When Nb54O (space group P-4m2) (no spin) is calculated with r2SCAN meta-GGA, the density is 8.49 g/cm³, the cohesive energy is 6.43 eV/atom and the states at Fermi level is 1.315 per eV per atom.
We ran r2SCAN meta-GGA on Rb2Au12Sn7 (space group P-3) (remark: −1.42 eV on another face) and found that its adsorption energy of HCOO by r2SCAN is -1.77 eV.
We ran r2SCANh on chalcopyrite MgSnAs2 (space group I-42d) and found that its calculated band gap is 1.45 eV.
We ran r2SCAN meta-GGA on Ru63Sn (space group Fmm2) and found that its net moment is 0.00 μB per atom.